{"formula": "Pd4Cu", "sg": "Fmmm", "xc": "MS2", "density of states within about 0.4 eV of the Fermi level [states/eV per atom]": 1.348}
{"formula": "Zr8SnGe3", "sg": "I4mm", "xc": "DFT (LDA)", "density of states within about 0.4 eV of the Fermi level [states/eV per atom]": 0.757}
{"formula": "B2 RuAl", "sg": "Pm-3m", "xc": "DFT (LDA)", "density of states within about 0.4 eV of the Fermi level [states/eV per atom]": 0.742}
{"formula": "HfSc3Ta4Ga4", "sg": "#107", "case": "-1.5% [100] uniaxial strain", "xc": "DFT (PBEsol)", "density of states within about 0.4 eV of the Fermi level [states/eV per atom]": 0.765, "energy relative to the unstrained cell [meV/atom]": 3.557, "uniaxial stress, positive in tension [GPa]": -3.859}
{"formula": "ordered Al0.25In0.75Se", "sg": "#221", "xc": "AM05", "density of states within about 0.4 eV of the Fermi level [states/eV per atom]": 0.464, "highest zone-centre vibration of the computed cell [cm⁻¹]": 151.4}
{"formula": "HfZrSn2Se8", "sg": "P-1", "xc": "HSE06+D3(BJ)", "density of states within about 0.4 eV of the Fermi level [states/eV per atom]": 0.090, "energy of mixing from ZrSnSe4 and HfSnSe4 in the C2/m structure [meV/atom]": 0.208}
{"formula": "Ag10PtAu", "sg": "#69", "xc": "SOGGA", "density of states within about 0.4 eV of the Fermi level [states/eV per atom]": 0.277}
{"formula": "Pd4InGa3Sn4", "sg": "#215", "xc": "DFT (r2SCAN)", "density of states within about 0.4 eV of the Fermi level [states/eV per atom]": 0.352, "highest zone-centre vibration of the computed cell [cm⁻¹]": 188.6, "energy of mixing from PdInSn and PdGaSn in the F-43m structure [meV/atom]": 7.199}